DFT results

We ran vdW-DF-cx on trigonal HfN<sub>3</sub>Zr<sub>2</sub> [#164] and found that its calculated band gap E<sub>g</sub> is 0.00 eV.
We ran revPBE on a (11-20)-oriented trigonal Ge<sub>3</sub>Si<sub>2</sub>Sn surface [#156] (4.1 Å film, hydrogen-capped) and found that its electron affinity (EA) is 2.66 eV.
When a (010)-oriented orthorhombic C<sub>3</sub>Hf<sub>2</sub>Ta surface [#71] (9.1 Å film) is calculated with r2SCAN, the work function is 3.55 eV.
We ran PBE+D3(BJ) on a 2D slab of rhombohedral Sb<sub>2</sub>Se<sub>2</sub>Te [#160] (2 layers) and found that its mean distance to the closest neighbouring atom is 2.909 angstrom, its thickness between the outermost atoms is 16.55 angstrom and its mean interlayer spacing ⟨d⟩ is 9.585 angstrom.
We ran LDA on Ga substituting for Si in zinc-blende SiGe [F-43m] (1 in 16) (remark: doubtful: it includes the strain energy of another functional's geometry) and found that its ΔE<sub>sub</sub> is 0.15 eV.
When a (11-20)-oriented trigonal ordered Cd<sub>0.5</sub>Mg<sub>0.5</sub>Te surface [#156] (9.3 Å film) is calculated with PBEsol, the ionization potential is 5.70 eV.
We ran PBE+D3(BJ) on a neutral antimony-on-gold antisite defect (next to 9 Au and 3 Sb) in rhombohedral Au<sub>5</sub>Sb [#155] (24-atom cell, Sb-rich) (remark: doubtful: it includes the strain energy of another functional's geometry) and found that its energy of formation is 0.65 eV.
When orthorhombic Ni<sub>2</sub>Ru<sub>3</sub>Si<sub>10</sub> [#71] is calculated with r2SCAN+rVV10, the near-Fermi-level density of states (DOS, window half-width ≈ 0.4 eV) is 0.385 states/eV per atom.
When a (10-10)-oriented wurtzite zinc oxide surface (8.5 Å film) is calculated with PBE, the surface energy is 0.83 J/m^2.
We ran PBE on a fluorine dopant on an oxygen site (site 2 of 3) in monoclinic Li<sub>5</sub>O<sub>5</sub>Ta [#12] (20% F) (remark: doubtful: the moment doesn't fit the electron count, so bands are partly filled on this k-mesh) and found that its net spin magnetisation per cell is 0.773 μ_B and its maximum site-projected spin moment is 0.098 μ_B.
When monoclinic Mo<sub>3</sub>S<sub>6</sub>Te<sub>2</sub>W [#6] is calculated with LDA (remark: doubtful: it includes the strain energy of another functional's geometry), the heat of formation is -0.85 eV atom⁻¹.
We ran PBEsol on a (100)-oriented tetragonal Al<sub>4</sub>Ba surface [#139] (11.3 Å film) and found that its work function is 3.52 eV.
We ran PBEsol+D3(BJ) on a nitrogen dopant on an arsenic site (site 5 of 6) in orthorhombic ordered In<sub>0.875</sub>Ga<sub>0.125</sub>As [#25] (1 in 16) (remark: doubtful: it includes the strain energy of another functional's geometry) and found that its ΔE<sub>sub</sub> is 1.09 eV.
When a neutral yttrium-on-niobium antisite defect (6-fold site) in monoclinic Nb<sub>2</sub>O<sub>8</sub>ScY [#3] (24-atom cell) is calculated with PBEsol, the net spin magnetisation per cell is 2 μ_B and the maximum site-projected spin moment is 0.250 μ_B.
We ran LDA on a sheet of 1T-TiSSe [P3m1] (2 layers) and found that its energy of cleavage is 0.37 J/m^2.
When a carbon dopant on a nitrogen site (site 2 of 4) in α-germanium nitride (1 in 16) is calculated with PBE, the cell length a is 8.402 angstrom, the cell length c is 5.979 angstrom, the average of the 3 shortest interatomic distances from the doping site is 1.924 angstrom and the atomic volume change ΔΩ/Ω<sub>0</sub> is 0.978 %.
We ran optB88-vdW on the (11-20) surface of CdSnAs2 [R-3m] (4.0 Å film) (remark: doubtful: it includes the strain energy of another functional's geometry) and found that its surface energy is 0.40 J/m^2.
We ran PBEsol on the (001) face of orthorhombic FeSb<sub>2</sub> (iron diantimonide) [#58] (4.7 Å film) (remark: doubtful) and found that its near-Fermi-level density of states (DOS, window half-width ≈ 0.2 eV) is 1.117 states/eV per atom.
We ran PBE on the (100) face of tetragonal IrO<sub>2</sub> (iridium oxide) [#136] (9.0 Å film) and found that its near-Fermi-level density of states (DOS, window half-width ≈ 0.2 eV) is 0.707 states/eV per atom.
We ran r2SCAN on SrSnO3 [Imma] and found that its calculated largest energy gap near the Fermi level is 2.555 eV and its calculated highest occupied to lowest unoccupied eigenvalue gap is 2.555 eV. In the lab, SrSnO3 (Pnma) shows a band gap of 4.0 eV (approximate value).
We ran PBE on a neutral W vacancy in WTiC2 [R-3m] (28-atom cell) and found that its average nearest-neighbor outward relaxation at the defect site is 0.021 angstrom and its max. displacement of host atoms is 0.092 angstrom.
We ran LDA on the (10-10) surface of Co2NiSi6 [P-3m1] (6.5 Å film) and found that its near-Fermi-level density of states (DOS, window half-width ≈ 0.2 eV) is 0.501 states/eV per atom.
We ran LDA on tetragonal As<sub>2</sub>In<sub>4</sub>PSb [#111] and found that its max. Γ phonon freq. (computed cell) is 292.3 cm^-1 and its E<sub>mix</sub> (ref. In<sub>4</sub>As<sub>3</sub>P and In<sub>4</sub>Sb<sub>3</sub>P, both P-43m) is 12.62 meV per atom.
We ran r2SCAN on tetragonal I<sub>3</sub>NaO<sub>8</sub> [#81] and found that its average volume per atom is 16.0 Å^3/atom.